## NbMoAl6 (P4/mmm), -4.5% uniaxial strain along [001], other dimensions held
r²SCAN+SOC results
mean density of states in a window of roughly ±0.2 eV centred on EF: 0.425 states/eV per atom
energy relative to the unstrained structure: 28.71 meV atom⁻¹
axial stress under uniaxial loading (tensile positive): -14.04 GPa

## B11 AuTi, (110) biaxial strain, ε∥ = +3%, ε⊥ = 0
r²SCAN+rVV10 results
mean density of states in a window of roughly ±0.2 eV centred on EF: 0.533 states/eV per atom
average electron speed at the Fermi level: 4.060 10⁵ m/s

## Sc2MnCuSn4 (Amm2)
WC results
mean density of states in a window of roughly ±0.2 eV centred on EF: 0.548 states/eV per atom
spin polarization near EF: 3.37 %
maximum site-projected spin moment: 2.276 μ_B

## 1T-VS2 (P-3m1), at 6 GPa
LDA (VWN) results
mean density of states in a window of roughly ±0.2 eV centred on EF: 0.681 states/eV per atom
average electron speed at the Fermi level: 3.433 10⁵ m/s

## rock-salt GaTe (Fm-3m), +0.5% uniaxial strain along [110]
LAK results
mean density of states in a window of roughly ±0.2 eV centred on EF: 0.421 states/eV per atom
average electron speed at the Fermi level: 10.84 10⁵ m/s
energy relative to the unstrained structure: 0.102 meV atom⁻¹
axial stress under uniaxial loading (tensile positive): 0.354 GPa

## orthorhombic MnNb8 (Fmmm), pressurized to 4 GPa
r²SCAN+rVV10 results
mean density of states in a window of roughly ±0.2 eV centred on EF: 1.079 states/eV per atom

## orthorhombic GaAgAu4 (Cmmm)
SG4 results
mean density of states in a window of roughly ±0.2 eV centred on EF: 0.272 states/eV per atom

## orthorhombic TiSiGe (Fdd2), [100] axis strained uniaxially by +2%
LDA results
mean density of states in a window of roughly ±0.2 eV centred on EF: 0.343 states/eV per atom
axial stress under uniaxial loading (tensile positive): 4.875 GPa